Calculated properties

Ru substituting for Si at the Σ5 (310)[001] symmetric tilt grain boundary in fluorite NiSi2, substituting for Si 1.2 Å from the boundary plane, one solute atom per 0.92 nm²; DFT (r2SCAN) (remark: not checked against measurements); segregation energy relative to a substitutional site in bulk NiSi₂ (negative = favorable segregation) 0.06 eV